Simulation summary

KNH<sub>2</sub>SO<sub>3</sub> [Pbcm, No. 57] / DFT-r2SCAN / energy of formation -1.2 eV/atom
Tl<sub>4</sub>Y<sub>3</sub>PaTe<sub>8</sub> [R-3m, No. 166] / r²SCAN+rVV10 / energy of formation -1.1 eV/atom